Simulation summary

Crystal; System; Method; Remark; Result
dissociation of adsorbed SiCl₂I₂ into adsorbed SiCl₂I and adsorbed I on the Si-terminated (021) surface of C49-TiSi₂ (indexed with a < c < b); -; optB88-vdW//rev-vdW-DF2; the same calculation in rev-vdW-DF2 missed its lab check; "activation barrier from the adsorbed reactant 0.01 eV; energy of the transition state relative to the gas-phase reactant -0.68 eV"
reaction Mo(N(CH3)2)* → Mo(CH3NCH2)* + H* on Si-terminated Mo3Si(110); -; r2SCAN+rVV10//rev-vdW-DF2; "the same calculation in rev-vdW-DF2 missed its lab check; the barrier may be too low, as DFT didn't follow the whole path"; activation barrier from the adsorbed reactant 0.90 eV
the reaction Al(CH3)3* → Al(CH3)2* + CH3* on Al/Rh-terminated RhAl(110); -; optB88-vdW//rev-vdW-DF2; the same calculation in rev-vdW-DF2 missed its lab check; "activation barrier from the adsorbed reactant 0.03 eV; energy of the transition state relative to the gas-phase reactant -1.39 eV"
dissociation of Al(N(CH₃)₂)I2* into Al(N(CH₃)₂)I* and I* on Al-terminated γ-TiAl(110); -; optB88-vdW//rev-vdW-DF2; the same calculation in rev-vdW-DF2 missed its lab check; "activation barrier from the adsorbed reactant 0.05 eV; energy of the transition state relative to the gas-phase reactant -2.57 eV"
elementary step SiI₂* → SiI* + I* on the Si-terminated (210) surface of TiSi (cell with b < c < a); -; r2SCAN+rVV10//rev-vdW-DF2; "the same calculation in rev-vdW-DF2 missed its lab check; a bond is so stretched that an adsorbate may be little more than its pieces"; activation barrier from the adsorbed reactant 0.17 eV
CH₃I* → CH₃* + I* on the Si-terminated NiSi₂(111) surface; -; optB88-vdW//rev-vdW-DF2; the same calculation in rev-vdW-DF2 missed its lab check; "activation barrier from the adsorbed reactant 0.57 eV; energy of the transition state relative to the gas-phase reactant 0.14 eV"
CH₃CHC* ⟶ CH₂CHC* + H* at the Si-terminated (011) facet of IrSi (lattice constants b < a < c); -; optB88-vdW//rev-vdW-DF2; the same calculation in rev-vdW-DF2 missed its lab check; activation barrier from the adsorbed reactant 0.97 eV
elementary step Mo(CH₂CHCHCH₂)(CH₂CHCCH₂)* + * → Mo(CH₂CHCHCH₂)* + CH₂CHCCH₂* on Mo(110); -; rev-vdW-DF2; "this method missed its lab check; the barrier may be far too high, as the path may not begin at the reactant's lowest pose"; activation barrier from the adsorbed reactant 1.22 eV
dissociation of adsorbed CH₃N(C)CH₂CH₂NCH₂ into adsorbed CH₃N(C)CH₂CH₂NCH and H on the Al/Ni-terminated NiAl(110) surface; -; rev-vdW-DF2; this method missed its lab check; activation barrier from the adsorbed reactant 0.53 eV
dissociation of adsorbed CH₂C(O)O into adsorbed CHC(O)O and H on Ru(101̄1); -; r2SCAN+rVV10//rev-vdW-DF2; the same calculation in rev-vdW-DF2 missed its lab check; activation barrier from the adsorbed reactant 0.81 eV
dissociation of adsorbed BH₂ into adsorbed BH and H on Rh(211); -; r2SCAN+rVV10//rev-vdW-DF2; "the same calculation in rev-vdW-DF2 missed its lab check; the slab's lower magnetic state isn't used"; activation barrier from the adsorbed reactant 0.01 eV
reaction Mo(N(CH3)2)* → Mo* + N(CH3)2* on Si-terminated tetragonal MoSi2(112); -; r2SCAN+rVV10//rev-vdW-DF2; "the same calculation in rev-vdW-DF2 missed its lab check; the saddle has no imaginary mode on a rigid slab; the barrier may be too low, as DFT didn't follow the whole path"; activation barrier from the adsorbed reactant 1.13 eV
CH₂C* dissociation into CH₂* and C* on the Ru/Si-terminated (110) surface of CsCl-type RuSi; -; r2SCAN+rVV10//rev-vdW-DF2; the same calculation in rev-vdW-DF2 missed its lab check; activation barrier from the adsorbed reactant 2.28 eV
the reaction cyclo[CH2CH2CH2CH2CHCH]* → cyclo[CH2CH2CH2CHCHCH]* + H* on Al-terminated RuAl(100); -; rev-vdW-DF2; this method missed its lab check; "activation barrier from the adsorbed reactant 0.77 eV; energy of the transition state relative to the gas-phase reactant -0.08 eV"
reaction tmm* → CH2C(CH)CH2* + H* on Mo/N-terminated β-Mo2N(001); tmm: trimethylenemethane; rev-vdW-DF2; "this method missed its lab check; the program warned about an electronic state"; activation barrier from the adsorbed reactant 0.61 eV
reaction Cu(dmap)2* → Cu(dmap)* + dmap* on Al-terminated θ-CuAl2(001) precovered with 1.1 dmap per nm²; 1.83 nm² cell, dmap: 1-dimethylamino-2-propoxide; rev-vdW-DF2; "this method missed its lab check on clean surfaces' barriers; the surface itself rearranges"; "activation barrier from the adsorbed reactant 0.20 eV; energy of the transition state relative to the gas-phase reactant -4.09 eV"
the reaction O2* → 2 O* on Al/Ir-terminated IrAl(110); -; optB88-vdW//rev-vdW-DF2; "the same calculation in rev-vdW-DF2 missed its lab check; it probably has a faster way to split; the saddle is mainly another motion than the bond's breaking"; "activation barrier from the adsorbed reactant 0.07 eV; energy of the transition state relative to the gas-phase reactant -1.31 eV"
dissociation of adsorbed CH₃NHCH into adsorbed CH₃NHC and an adsorbed H atom on Ni-terminated δ-Ni₂Si(100) (axes b < a < c); -; r2SCAN+rVV10//rev-vdW-DF2; the same calculation in rev-vdW-DF2 missed its lab check; activation barrier from the adsorbed reactant 0.78 eV
elementary step CH₂CH* + * → CH₂* + CH* on Cu(111); -; RPBE//rev-vdW-DF2; -; activation barrier from the adsorbed reactant 1.72 eV
reaction HF* → F* + H* on Ni/Si-terminated NiSi(010) (axes b < a < c); -; r2SCAN+rVV10//rev-vdW-DF2; "the same calculation in rev-vdW-DF2 missed its lab check; the saddle is mainly another motion than the bond's breaking"; "activation barrier from the adsorbed reactant 0.05 eV; energy of the transition state relative to the gas-phase reactant -0.23 eV"
the reaction SiCl3F* → SiCl2F* + Cl* on Si-terminated CoSi2(111); -; r2SCAN+rVV10//rev-vdW-DF2; the same calculation in rev-vdW-DF2 missed its lab check; "activation barrier from the adsorbed reactant 1.04 eV; energy of the transition state relative to the gas-phase reactant 0.63 eV"
dissociation of adsorbed NH₂N into adsorbed NHN and H on Ir(211); -; r2SCAN+rVV10//rev-vdW-DF2; the same calculation in rev-vdW-DF2 missed its lab check; activation barrier from the adsorbed reactant 0.84 eV
dissociation of adsorbed AlH(CH₂CHCH₂) into adsorbed Al(CH₂CHCH₂) and H on the Al/Co-terminated CoAl(110) surface; -; r2SCAN+rVV10//rev-vdW-DF2; "the same calculation in rev-vdW-DF2 missed its lab check; the slab's lower magnetic state isn't used"; activation barrier from the adsorbed reactant 0.05 eV
SiH₃Br* → SiH₃* + Br* on the Si-terminated NbSi₂(101̄2) surface; -; optB88-vdW//rev-vdW-DF2; "the same calculation in rev-vdW-DF2 missed its lab check; it probably has a faster way to split"; "activation barrier from the adsorbed reactant 0.14 eV; energy of the transition state relative to the gas-phase reactant -0.71 eV"